Computed values

gas-phase reaction CH3C(O)OH + Si(OH)3(Si(OH)3) → SiH(OH)3 + Si(OH)3(OC(O)(CH3)), second reactant: a molecular model of an oxygen vacancy, which is an Si-Si bond; surface modeled: silica; PBE0-D3(BJ)//ωB97X-D3(BJ) (remark: not checked against measurements); enthalpic barrier at 298 K from infinitely separated reactants along the singlet reaction path 98.8 kJ/mol
gas-phase reaction HfI4 + B(OH)(OSiH3)2 → Hf(OB(OSiH3)2)I3 + HI, second reactant: a molecular model of boron's hydroxyl; surface modeled: silica; PW6B95-D3(BJ)//ωB97X-D3(BJ) (remark: not checked against measurements; another of the model's groups binds in the highest saddle, which may lie too low); enthalpic barrier at 298 K from infinitely separated reactants along the singlet reaction path 2.9 kJ/mol
gas-phase reaction SiH(CH₃)₃ + HI → SiHI(CH₃)₂ + CH₄; PW6B95-D3(BJ)//ωB97X-D3(BJ) (remark: the same calculation in ωB97M-V missed its lab check on activation energies); enthalpic barrier at 298 K from infinitely separated reactants along the singlet reaction path 129.2 kJ/mol
the gas-phase reaction SnCl3(NEt2) → SnCl3(NHEt) + C2H4; ωB97M-V//PBE0-D3(BJ) (remark: not checked against measurements); one-step enthalpy of the transition state relative to the reactants at 298 K 290.4 kJ/mol; one-step activation free energy at 298 K and 1 bar 289 kJ/mol; one-step activation free energy at 500 K and 1 bar 289 kJ/mol; one-step activation free energy at 700 K and 1 bar 289 kJ/mol
gas-phase reaction La(OiPr)3 → La(OH)(OiPr)2 + propene; ωB97M-V//PBE0-D3(BJ) (remark: not checked against measurements); one-step enthalpy of the transition state relative to the reactants at 298 K 270.2 kJ/mol; one-step activation free energy at 298 K and 1 bar 271 kJ/mol; one-step activation free energy at 500 K and 1 bar 272 kJ/mol; one-step activation free energy at 700 K and 1 bar 272 kJ/mol
gas-phase reaction Si(NHEt)(OMe)3 → SiH(OMe)3 + HN=CHMe; CCSD(T)//PBE0-D3(BJ) (remark: not checked against measurements); one-step enthalpy of the transition state relative to the reactants at 298 K 321.2 kJ/mol
the gas-phase abstraction MoF5 + H → MoF4 + HF; PW6B95-D3(BJ)//ωB97X-D3(BJ) (remark: the same calculation in ωB97M-V missed its lab check on activation energies); enthalpy barrier at 298 K with respect to the free reactants on the triplet potential energy surface 26.4 kJ/mol
protolytic ligand substitution of RhCl(CO)₂(g) with CH₃CH(CH₃)OH(g) that produces Rh(CH₃CH(CH₃)O)(CO)₂(g) and releases HCl(g); CCSD(T)//ωB97X-D3(BJ) (remark: the same calculation in ωB97M-V missed its lab check on activation energies; the saddle lies below the separated products; its basis overbinds saddles with such heavy atoms, so the barrier is probably too low); enthalpic barrier at 298 K from infinitely separated reactants along the singlet reaction path 18.0 kJ/mol
gas-phase reaction SiH3N(C(CH3)(NCH(CH3)2))(CH(CH3)2) → SiHN(C(CH3)(NCH(CH3)2))(CH(CH3)2) + H2; ωB97M(2)//PBE0-D3(BJ) (remark: the same calculation in ωB97M-V missed its lab check on main-group barriers); Eyring activation enthalpy at 298 K (single step) 238.0 kJ/mol
gas-phase reaction Si2H6 → SiH2 + SiH4; ωB97M(2)//ωB97M-V (remark: the same calculation in ωB97M-V missed its lab check; the saddle lies below the separated products); one-step enthalpy of the transition state relative to the reactants at 298 K 181.2 kJ/mol
gas-phase reaction Al(EtCp)Cl2 → AlHCl2 + cyclo[C(CHCH3)CHCHCHCH]; PBE0-D3(BJ) (remark: the same calculation in ωB97M-V missed its lab check on main-group barriers; the saddle lies below the separated products; a bond opens before this saddle, over an unknown barrier); Eyring activation enthalpy at 298 K (single step) 187.0 kJ/mol; transition-state entropy relative to reactants at 298 K and 1 bar, one step -3 J/(mol K)
gas-phase reaction InCl2(NiPr2) → InHCl2 + iPrN=CMe2; r2SCAN-D4//PBE0-D3(BJ) (remark: not checked against measurements); one-step enthalpy of the transition state relative to the reactants at 298 K 123.1 kJ/mol
gas-phase reaction MoEt6 + NH3 → MoEt5(NH2) + C2H6; ωB97M(2)//PBE0-D3(BJ) (remark: not checked against measurements; the barrier from the reactants' complex may be much higher); ΔH‡ (298 K), one step, relative to separated reactants 95.0 kJ/mol
gas-phase reaction BHBr2 → BBr + HBr; r2SCAN-D4//ωB97M-V (remark: the same calculation in ωB97M-V missed its lab check on main-group barriers; the saddle lies below the separated products); Eyring activation enthalpy at 298 K (single step) 314.2 kJ/mol
gas-phase reaction Ir(Me-amd)(C2H4)2 + NH3 → Ir(NH2)(C2H4)2 + HMe-amd, Me-amd: N,N'-dimethylacetamidinato; ωB97M(2)//PBE0-D3(BJ) (remark: not checked against measurements; the saddle lies below the separated products; the reactants first form a complex; the barrier from the reactants' complex may be much higher); ΔH‡ (298 K), one step, relative to separated reactants -7.2 kJ/mol
gas-phase reaction SiH2Cl2 → SiHCl + HCl; CCSD(T)//PBE0-D3(BJ) (remark: not checked against measurements); one-step enthalpy of the transition state relative to the reactants at 298 K 299.2 kJ/mol
CuCl + H₂ → CuH₂Cl (gas phase, oxidative addition); ωB97M-V//ωB97X-D3(BJ) (remark: this method missed its lab check on activation energies); enthalpy barrier at 298 K with respect to the free reactants on the triplet potential energy surface 334.2 kJ/mol
gas-phase reaction Si(nPr)Cl3 + H2O → SiCl3(OH) + C3H8; CCSD(T)//PBE0-D3(BJ) (remark: not checked against measurements; the barrier from the reactants' complex may be much higher); ΔH‡ (298 K), one step, relative to separated reactants 196.7 kJ/mol
the gas-phase reaction Mg(EtCp)2 + H2O → Mg(EtCp)(OH) + EtCpH; ωB97M(2)//PBE0-D3(BJ) (remark: not checked against measurements; the saddle lies below the separated products; the barrier from the reactants' complex may be much higher); ΔH‡ (298 K), one step, relative to separated reactants 18.1 kJ/mol
gas-phase reaction BiH2(NEt2) → BiH + HNEt2; PBE0-D3(BJ) (remark: not checked against measurements; the products need a change of spin); one-step enthalpy of the transition state relative to the reactants at 298 K 122.8 kJ/mol; S_TS − S_reactants at 298 K and 1 bar, single step -1 J/(mol K)
gas-phase reaction WO2HF → WO2 + HF; ωB97M(2)//PBE0-D3(BJ) (remark: not checked against measurements; the saddle lies below the separated products; the program warned about an electronic state); one-step enthalpy of the transition state relative to the reactants at 298 K 323.0 kJ/mol
gas-phase reaction SnMe3(O2CH) → SnHMe3 + CO2; CCSD(T)//PBE0-D3(BJ) (remark: not checked against measurements); one-step enthalpy of the transition state relative to the reactants at 298 K 171.1 kJ/mol
gas-phase reaction Si(CH3)3(NHSi(CH3)3) + SiH3NHSiH3 → Si(CH3)3(N(SiH3)2) + Si(CH3)3(NH2), second reactant: a molecular model of an imide bridge; surface modeled: silicon nitride; r2SCAN-D4//ωB97X-D3(BJ) (remark: not checked against measurements); enthalpic barrier at 298 K from infinitely separated reactants along the singlet reaction path 130.4 kJ/mol
gas-phase reaction Al(CH3CH(CH3)O)(C2H5)2 → Al(C2H5)2(CH3) + CH3CHO; r2SCAN-D4//PBE0-D3(BJ) (remark: the same calculation in ωB97M-V missed its lab check on main-group barriers; the saddle lies below the separated products); Eyring activation enthalpy at 298 K (single step) 136.5 kJ/mol